Simulation summary

We ran PBEsol on GePb2O6 (C2, monoclinic) (remark: doubtful: it includes the strain energy of another functional's geometry) and found that its ΔHf is -1.08 eV per atom.
We ran PBE on GaMo4Se4S4 (Cm, monoclinic) (remark: doubtful: it includes the strain energy of another functional's geometry) and found that its ΔHf is -0.64 eV per atom.
When RbAgO (P4/nmm) is calculated with LDA, the ΔHf is -0.42 eV per atom.
We ran PBE on HfWGa6 (C2/m) and found that its ΔHf is -0.14 eV per atom.
We ran r2SCAN on WTaO4 (P-6m2, hexagonal) (remark: doubtful: it includes the strain energy of another functional's geometry) and found that its ΔHf is -2.21 eV per atom.
We ran rev-vdW-DF2 on Ga2PBr (R3m, rhombohedral) and found that its ΔHf is -0.34 eV per atom.
When KCsAs2F12 (P-1, triclinic) is calculated with PET-MAD-S 1.6 (machine-learned potential), the ΔHf is -2.67 eV per atom.
We ran WC on AlGa2As2Sb (P3m1, trigonal) (remark: doubtful: it includes the strain energy of another functional's geometry) and found that its ΔHf is -0.25 eV per atom.
When Mo2Fe (P-3m1, trigonal) (P-3m1 chemical order, 42% hetero-pairs) is calculated with r2SCAN+rVV10 (remark: doubtful: it includes the strain energy of another functional's geometry), the ΔHf is 0.16 eV per atom.
We ran revTPSS on sodium tetrathiotantalate (Na3TaS4) (I-43m, cubic) and found that its ΔHf is -1.13 eV per atom.
We ran PBE+U on Eu6Mg23Si (Fm-3m, cubic) and found that its ΔHf is -0.09 eV per atom.
When MoTaN2 (Pmm2, orthorhombic) is calculated with MACE-MPA-0 (machine-learned potential), the ΔHf is -0.69 eV per atom.